* alpha-Al2O3 [R-3c], F on O's site next to Zn on Al's site, charge -1, spin 1/2, about C1 symmetry, nucleus: Al with 5 O at 1.83 to 2.00 Å, 3.27 Å from the atom with the most spin: DD-PBE0 on HSE06 geometries (remark: this charge is never the stable one; the isotropic part lacks core polarization) isotropic ²⁷Al hyperfine coupling a 400 MHz, axial ²⁷Al hyperfine coupling b (A∥ = a + 2b) 17.6 MHz
* Ga-Zn-O in the amorphous phase (Ga:Zn at. ratio 1:5), O atom (bonded to 4 Zn; 2.90 Å from the defect) at interstitial H (charge -1; as H on metal; nearest metals Zn at 1.7 Å, Ga at 1.8 Å, Zn at 2.2 Å, Zn at 3.0 Å and Zn at 3.1 Å): r²SCAN (remark: such values missed their lab check; a learned potential made the glass; usually not the lowest form at this charge) quadrupole coupling C_Q of ¹⁷O 1.30 MHz, field-gradient asymmetry η 0.82